{"formula": "cubic Co7Zn", "sg": "#225", "xc": "DFT (r2SCAN)", "electronic density of states at the Fermi level N(EF) [per eV per atom]": 0.90}
{"formula": "rhombohedral Al3NiZr2", "sg": "#166", "xc": "DFT (r2SCAN)", "electronic density of states at the Fermi level N(EF) [per eV per atom]": 0.27}
{"formula": "cubic AgBaGeSr", "sg": "#216", "xc": "DFT (r2SCAN)", "electronic density of states at the Fermi level N(EF) [per eV per atom]": 0.70}
{"formula": "tetragonal AlPdRuSc", "sg": "#99", "xc": "DFT (r2SCAN)", "electronic density of states at the Fermi level N(EF) [per eV per atom]": 0.27}
{"formula": "hexagonal P3Sc4Te", "sg": "#194", "xc": "DFT (r2SCAN)", "electronic density of states at the Fermi level N(EF) [per eV per atom]": 0.20}
{"formula": "Sr2CuAg3", "sg": "Fmmm", "xc": "DFT (r2SCAN)", "electronic density of states at the Fermi level N(EF) [per eV per atom]": 0.36}
{"formula": "tetragonal B2Co2Tb", "sg": "#139", "xc": "DFT (r2SCAN)", "electronic density of states at the Fermi level N(EF) [per eV per atom]": 0.29}
{"formula": "tetragonal Co2GaZn", "sg": "#123", "xc": "DFT (r2SCAN)", "electronic density of states at the Fermi level N(EF) [per eV per atom]": 0.52}
{"formula": "tetragonal BaCa2Zn", "sg": "#139", "xc": "DFT (r2SCAN)", "electronic density of states at the Fermi level N(EF) [per eV per atom]": 0.85}
{"formula": "orthorhombic MnPRh", "sg": "#62", "xc": "DFT (r2SCAN)", "electronic density of states at the Fermi level N(EF) [per eV per atom]": 0.36}
{"formula": "Ac3Os2O10", "sg": "C2/m", "xc": "DFT (r2SCAN)", "electronic density of states at the Fermi level N(EF) [per eV per atom]": 0.28}
{"formula": "trigonal C2NbSn2Zr3", "sg": "#156", "xc": "DFT (r2SCAN)", "electronic density of states at the Fermi level N(EF) [per eV per atom]": 0.47}
{"formula": "Ba2RuCuGa6", "sg": "R-3m", "xc": "DFT (r2SCAN)", "electronic density of states at the Fermi level N(EF) [per eV per atom]": 0.45}
{"formula": "monoclinic As2Ba2NRu2", "sg": "#12", "xc": "DFT (r2SCAN)", "electronic density of states at the Fermi level N(EF) [per eV per atom]": 0.46}
{"formula": "tetragonal Ge2PdRuSr", "sg": "#119", "xc": "DFT (r2SCAN)", "electronic density of states at the Fermi level N(EF) [per eV per atom]": 0.29}
{"formula": "rhombohedral Cu3Li4MnO8", "sg": "#166", "xc": "r2SCAN+U", "electronic density of states at the Fermi level N(EF) [per eV per atom]": 0.26}
{"formula": "orthorhombic Ga4Zn", "sg": "#69", "xc": "DFT (r2SCAN)", "electronic density of states at the Fermi level N(EF) [per eV per atom]": 0.37}
{"formula": "monoclinic Ca3P4Pd2", "sg": "#12", "xc": "DFT (r2SCAN)", "electronic density of states at the Fermi level N(EF) [per eV per atom]": 0.34}
{"formula": "monoclinic CLa6S5", "sg": "#12", "xc": "DFT (r2SCAN)", "electronic density of states at the Fermi level N(EF) [per eV per atom]": 0.42}
{"formula": "orthorhombic BiPd5Sc6", "sg": "#71", "xc": "DFT (r2SCAN)", "electronic density of states at the Fermi level N(EF) [per eV per atom]": 0.51}
{"formula": "rhombohedral Hf3N8NbSc4", "sg": "#166", "xc": "DFT (r2SCAN)", "electronic density of states at the Fermi level N(EF) [per eV per atom]": 0.26}
{"formula": "tetragonal CrGeV2", "sg": "#131", "xc": "DFT (r2SCAN)", "electronic density of states at the Fermi level N(EF) [per eV per atom]": 0.53}
{"formula": "tetragonal FeO6Sb2", "sg": "#136", "xc": "r2SCAN+U", "electronic density of states at the Fermi level N(EF) [per eV per atom]": 0.019}
{"formula": "cubic IrMn4Ta", "sg": "#216", "xc": "DFT (r2SCAN)", "electronic density of states at the Fermi level N(EF) [per eV per atom]": 0.60}